DFT results

## orthorhombic BeZn4Se3Te2 (space group #44), -1.5% uniaxial strain parallel to [010]
PBEsol results
remark: doubtful
orientationally averaged electronic relative permittivity εr,∞: 7.865
zero-frequency electronic refractive index (directional average): 2.804

## rhombohedral SrZrO3 (strontium zirconate) (space group #167)
LDA results
orientationally averaged electronic relative permittivity εr,∞: 4.662
zero-frequency electronic refractive index (directional average): 2.159
birefringence (ne − no): -0.030

## Y3Sc2Ga2N7 (space group R-3m)
PBEsol results
remark: doubtful
orientationally averaged electronic relative permittivity εr,∞: 10.57
mean κ_lat (T = 300 K): 4.196 W/m·K
phonon thermal conductivity perpendicular to the c-axis at 300 K: 4.674 W/m·K
κL along the c axis at 300 K: 3.240 W/m·K
directionally averaged lattice thermal conductivity at 300 K without isotope scattering: 4.201 W/m·K
zero-frequency electronic refractive index (directional average): 3.251

## orthorhombic YLuO3 (space group #62), biaxial ε∥ = +1.5%, (001) plane
r²SCAN results
orientationally averaged electronic relative permittivity εr,∞: 4.125
zero-frequency electronic refractive index (directional average): 2.031

## rhombohedral Na2ScO6Cl (space group #148)
PBEsol results
remark: doubtful
orientationally averaged electronic relative permittivity εr,∞: 4.964
zero-frequency electronic refractive index (directional average): 2.228

## monoclinic Fr2Li3I4Br (space group #12)
PBEsol results
orientationally averaged electronic relative permittivity εr,∞: 3.449
zero-frequency electronic refractive index (directional average): 1.857

## Ca4Sc4Ga2O13 (space group I-42m)
r²SCAN results
orientationally averaged electronic relative permittivity εr,∞: 2.963
zero-frequency electronic refractive index (directional average): 1.721
birefringence (ne − no): -0.003

## tetragonal CdS (cadmium sulfide) (space group #136), uniaxially strained by -3.6% along [110], zero transverse strain
r²SCAN results
orientationally averaged electronic relative permittivity εr,∞: 5.177
zero-frequency electronic refractive index (directional average): 2.275
experiment: unstrained CdS (wurtzite, P63mc): electronic permittivity = 5.2 (298 K), refractive index = 2.529

## rhombohedral Zn3MoO6 (space group #146)
AM05 results
orientationally averaged electronic relative permittivity εr,∞: 6.119
zero-frequency electronic refractive index (directional average): 2.474
birefringence (ne − no): -0.117

## triclinic Bi4O7 (space group #2), biaxial ε∥ = +1.5%, (100) plane
PBEsol results
remark: doubtful
orientationally averaged electronic relative permittivity εr,∞: 7.068
zero-frequency electronic refractive index (directional average): 2.659

## monoclinic BiSbGeO5 (space group #8), uniaxially strained by +2.4% along [001], zero transverse strain
r²SCAN results
orientationally averaged electronic relative permittivity εr,∞: 4.665
zero-frequency electronic refractive index (directional average): 2.160

## trigonal Cd3Zn3S5Se (space group #156)
r²SCAN+D3(BJ) results
orientationally averaged electronic relative permittivity εr,∞: 5.636
zero-frequency electronic refractive index (directional average): 2.374

## AsSe2S3F (space group P1)
r²SCAN+D3(BJ) results
remark: doubtful
orientationally averaged electronic relative permittivity εr,∞: 5.721
zero-frequency electronic refractive index (directional average): 2.392

## monoclinic Cs2TlInTe2 (space group #6), SL with (m, n) = (1, 1)
r²SCAN results
orientationally averaged electronic relative permittivity εr,∞: 6.277
zero-frequency electronic refractive index (directional average): 2.506

## tetragonal NaLiCdTiO4 (space group #82)
r²SCAN results
orientationally averaged electronic relative permittivity εr,∞: 3.374
zero-frequency electronic refractive index (directional average): 1.837
birefringence (ne − no): 0.057

## monoclinic RbKAuAs (space group #11), biaxial ε∥ = -1.5%, (010) plane
r²SCAN results
remark: doubtful
orientationally averaged electronic relative permittivity εr,∞: 6.171
zero-frequency electronic refractive index (directional average): 2.484